First-principles data

We ran r²SCAN on Cr2B in I4/mcm (+2% biaxial strain in the (001) plane, other dimensions held) and found that its near-Fermi-level density of states (DOS, window half-width ≈ 0.2 eV) is 0.804 states/eV per atom, its E(ε) − E(0) is 16.09 meV/atom and its average in-plane normal stress (+ tensile, − compressive) is 13.25 GPa.
We ran PBEsol on Co2 Cu1 In2 in I4/mmm, #139 (-1.2% [100] uniaxial strain) and found that its near-Fermi-level density of states (DOS, window half-width ≈ 0.2 eV) is 0.860 states/eV per atom, its spin polarization around the Fermi energy is -62.60 %, its largest on-site spin moment is 1.492 μB, its E(ε) − E(0) is 0.248 meV/atom and its tension-positive uniaxial stress is -0.499 GPa.
We ran AM05 on Re3 Sb2 V3 in R32, #155 and found that its near-Fermi-level density of states (DOS, window half-width ≈ 0.2 eV) is 0.774 states/eV per atom.
We ran optB88-vdW on Ba2 Pt6 Si1 in C2/m, #12 and found that its near-Fermi-level density of states (DOS, window half-width ≈ 0.2 eV) is 0.319 states/eV per atom.
We ran AM05 on Ni1 P2 U1 in P4/nmm, #129 and found that its near-Fermi-level density of states (DOS, window half-width ≈ 0.2 eV) is 1.334 states/eV per atom, its spin polarization around the Fermi energy is 64.25 % and its largest on-site spin moment is 1.071 μB.
When TaV2 Laves phase in Fd-3m, #227 is calculated with r²SCAN, the near-Fermi-level density of states (DOS, window half-width ≈ 0.2 eV) is 1.494 states/eV per atom.
We ran BLYP on Ca2Pt2Al in Immm (-0.75% uniaxial strain along [001]) and found that its near-Fermi-level density of states (DOS, window half-width ≈ 0.2 eV) is 0.426 states/eV per atom, its E(ε) − E(0) is 0.283 meV/atom and its tension-positive uniaxial stress is -0.661 GPa.
We ran HSE06 on cubic BaVO3 and found that its near-Fermi-level density of states (DOS, window half-width ≈ 0.2 eV) is 0.163 states/eV per atom, its spin polarization around the Fermi energy is 100 % and its largest on-site spin moment is 1.145 μB.
We ran PBEsol on Co1 Cu1 Lu1 P2 in I-4m2, #119 and found that its near-Fermi-level density of states (DOS, window half-width ≈ 0.2 eV) is 0.297 states/eV per atom.
We ran PBEsol on Mo2GaC MAX phase in P63/mmc, #194 (+6.75% [1-100]/[11-20] shear strain) and found that its near-Fermi-level density of states (DOS, window half-width ≈ 0.2 eV) is 0.588 states/eV per atom, its E(ε) − E(0) is 19.88 meV/atom and its σ_shear is 7.120 GPa.
When Ag1 Sn1 Sr1 in P-6m2, #187 is calculated with HSE06, the near-Fermi-level density of states (DOS, window half-width ≈ 0.2 eV) is 0.191 states/eV per atom.
We ran PBEsol on Ag3 Cu1 La1 Si2 in Amm2, #38 ((001) in-plane biaxial strain of -1.5%) and found that its near-Fermi-level density of states (DOS, window half-width ≈ 0.2 eV) is 0.317 states/eV per atom and its average in-plane normal stress (+ tensile, − compressive) is -1.927 GPa.
When Mo2 Nb3 Ru2 in R-3m, #166 is calculated with HISS, the near-Fermi-level density of states (DOS, window half-width ≈ 0.2 eV) is 0.547 states/eV per atom.
We ran r²SCAN on Ca1 In2 Pt4 Sn1 in R-3m, #166 (remark: doubtful: it relaxed to a cell whose proportions differ from the given one's by over 8%) and found that its near-Fermi-level density of states (DOS, window half-width ≈ 0.2 eV) is 0.324 states/eV per atom.
We ran LAK on Cd2 Se3 Sn2 Te1 in P4mm, #99 and found that its near-Fermi-level density of states (DOS, window half-width ≈ 0.2 eV) is 0.092 states/eV per atom.
We ran LDA on Ba1 S3 V1 in Pm-3m, #221 (pressurized to 2 GPa) and found that its near-Fermi-level density of states (DOS, window half-width ≈ 0.2 eV) is 0.546 states/eV per atom and its spin polarization around the Fermi energy is 14.62 %.